Computed values

| Crystal | Symmetry | Theory | Result |
|---|---|---|---|
| cubic Cs<sub>2</sub>LiAlH<sub>6</sub> | Fm-3m, No. 225 | DFT-HSE06 | calculated minimum vertical band gap 3.610 eV; hole effective mass m<sub>h</sub>* harmonically averaged over directions 0.788 mₑ; median optical transition energy 8.059 eV |
| hexagonal ScIn<sub>3</sub>C<sub>3</sub> | P6<sub>3</sub>/mmc, No. 194 | evGW0@r2SCAN | calculated minimum vertical band gap 1.012 eV |